Computed values

Formula, Case, Functional, Remark, Result
amorphous Al2O3 surface bearing 7.2 OH groups per nm², "reaction O-H* + MoCp2H2 → O-MoH2(C5H5)* + CpH (MoCp2H2 = bis(cyclopentadienyl)dihydridomolybdenum), at a gas pressure of 10 Pa, in a 1.11 nm² simulation cell", transition-state theory on rev-vdW-DF2//r²SCAN+rVV10, this method missed its lab check on sticking probabilities; one patch of a glass that a learned potential made; the slab has a lower form, Arrhenius activation energy of the reaction from the adsorbed state (250 °C) 1.51 eV; log10 of the rate constant of the reaction from the adsorbed state in s⁻¹ (250 °C) -1.9; log10 of the reverse rate constant in s⁻¹ (250 °C) 7.7; log10 of the reaction probability per collision (250 °C) -10.8
fcc-Ir(100) + 1 Al adatom/cell, lateral cell area of 118 Å², LAK + Boltzmann transport, the same calculation in r2SCAN missed its lab check, "diffuseness 1 - p of electron scattering (share of drift momentum lost, 0 if specular) 0.377; added resistivity times thickness per surface of a thick film 2.83 μΩ cm nm; diffuse-scattering cross-section per defect 13.1 Å²; rise in resistivity times thickness over the clean surface's, scaled to one defect per nm² 0.99 μΩ cm nm"